Computed values

DFT (PBEsol) predicts that tetragonal niobium tungsten silicide (Nb4WSi3) (I4/mcm) has a bulk modulus K of 222 GPa. r2SCAN meta-GGA gives the (11-20) surface of trigonal CaSnTeO6 (P312) (10.6 Å film) a theoretical Eg of 2.0 eV. DFT (PBEsol) predicts that a neutral Ta vacancy in TaPd5Zn4 (P4/mmm) (40-atom cell, from the pure elements) has an energy of formation of 2.1 eV. DFT (PBEsol) gives the (010) surface of Ga3P2As (Cc) (5.8 Å film) a theoretical Eg of 0.3 eV. DFT-LDA gives the (010) surface of monoclinic potassium mercury telluride (K2HgTe2) (C2/m) (3.5 Å film) (remark: doubtful: it includes the strain energy of another functional's geometry) an E_surf of 0.2 J m⁻². HSE06 hybrid DFT predicts that the (100) surface of tetragonal Mn2CrGeN (I4/mcm) (7.8 Å film) has a theoretical Eg of 0.0 eV. r2SCAN meta-GGA gives Vac_Zn[0] (site 3 of 3) in orthorhombic Mn2Zn5Ga intermetallic (Pbam) (32-atom cell, from the pure elements) an energy of formation of 1.1 eV. DFT (PBEsol) predicts that the (111) surface of MgGa3 (Pm-3m) (11.9 Å film) has an E_surf of 0.6 J m⁻².